CaLaPt4 in F-43m, No. 216, neutral platinum vacancy (VPt), 24-atom cell; DFT-LDA; average DOS within approximately ±0.4 eV of the Fermi level: 0.597 states/eV per atom
PdAuSn6Sb2, (100) film, about 12 Å thick (on the ordered crystal's own axes), with Bi for the outermost Sn; DFT (PBEsol); nearest-neighbor distance averaged over all atoms: 2.826 angstrom; out-of-plane distance between the outermost atoms: 9.437 angstrom; distance from a substituted site to the nearest host atom in the film: 2.879 angstrom